DFT results

ordered Hf₁.₅Zr₁.₅Fe₄In (Cm, monoclinic) by r2SCAN+rVV10 (remark: doubtful: it includes the strain energy of another functional's geometry) => ΔH_mix relative to Hf₃Fe₄In (R-3m) and Zr₃Fe₄In (R-3m) -6.336 meV per atom